Q: What does HSE06 on r²SCAN geometries give for the cubic stacking inclusion, four layers thick, on (0001) in hexagonal BeO (P6₃mc) (both boundaries taken together, periodic images 52 Å apart) (remark: not checked against measurements)?
A: The theoretical bandgap narrowing is 0.650 eV, the ΔEv relative to the perfect crystal is 0.098 eV, the CBM shift relative to the perfect crystal is -0.553 eV and the theoretical band gap of the perfect crystal is 9.564 eV.

Q: What does transition-state theory on r²SCAN+rVV10 give for the reaction O-H* + Ru(tmm)(CO)3 → O-Ru(CO)3(tmm·H)* (Ru(tmm)(CO)3 = tricarbonyl(trimethylenemethane)ruthenium) at a full inhibitor layer of butylphosphonic acid (bound by BuPO3H2 + OH* → PC4H10O3* + H2O; 3.3 per nm²), less one molecule per cell, on amorphous HfO₂ with 6.7×10¹⁴ OH/cm² (1.19 nm² supercell, gas pressure 10 Pa) (remark: not checked against measurements; a product has no bond to the surface, and might desorb; from a constrained structure, not a true saddle; one patch of a glass that a learned potential made; the product can fall back, so it assumes a further step that takes 1 s; the true top may be higher; with estimated vibrations)?
A: The log10 of the site-normalised net rate (s⁻¹) at 150 °C, parallel reactions not considered is -9.9, the log10 of the site-normalised net rate (s⁻¹) at 250 °C, parallel reactions not considered is -10.8 and the log10 of the site-normalised net rate (s⁻¹) at 350 °C, parallel reactions not considered is -11.4.